rhombohedral AlTi2B6 in R-3m / PBEsol / energy of formation: -0.75 eV/atom
zinc-blende SnGe, biaxial ε∥ = +1.6%, (001) plane / PBEsol / volume: 29.0 Å³/atom
rock-salt CaSe in Fm-3m / LDA / longitudinal speed of sound in a polycrystal: 5.150 km/s / transverse speed of sound in a polycrystal: 3.047 km/s / elastic Debye temperature: 346.4 K
antifluorite Li2Te, pressure: 4.5 GPa / GW (G0W0 from PBE) / calculated smallest direct gap: 5.148 eV